compound	symmetry	theory	remark	net spin moment [μB per atom]
SmMn₆Sn₄Ge₂	No. 191	r2SCAN meta-GGA	4f moments left out	0.00
Sn3S2Br2	C2/m	optB86b-vdW	-	0.00
Ag₂MgSnTe₄	No. 121	r2SCAN+rVV10	-	0.00
KNbOI4	C2	HSE06 hybrid DFT	-	0.00
Pd₅AlI₂	No. 139	r2SCAN+rVV10	-	0.00
Ta₂Mn	No. 139	r2SCAN meta-GGA	-	0.00
Pd₈CuGe₂	No. 71	r2SCAN meta-GGA	-	0.00
Bi₁₂GeO₂₀	No. 197	r2SCAN meta-GGA	-	0.00